MgTa4Ir5 [P4/mmm]
functional: r2SCAN
rigidity modulus: 95.9 GPa
Young's modulus (Y): 254 GPa
Poisson's ratio (μ): 0.32
crystal density: 18.1 g cm⁻³
bulk modulus B: 239 GPa
universal anisotropic index: 0.31

Mn2Fe3Sb(PO4)6 [R3]
functional: r2SCAN+U
normalized volume derivative of the magnetic moment, (V/M)(dM/dV): 0.07
bulk modulus B: 138 GPa

magnesium copper tin arsenide (MgCuSn2As4) [I-4]
functional: r2SCAN+rVV10
mean Bader charge on magnesium atoms: 1.57 e
mean Bader charge on copper atoms: 0.25 e
mean Bader charge on tin atoms: 0.78 e
mean Bader charge on arsenic atoms: -0.84 e

Ag3SbTe3 [R-3]
functional: r2SCAN+rVV10
effective mass of electrons: 0.22 m0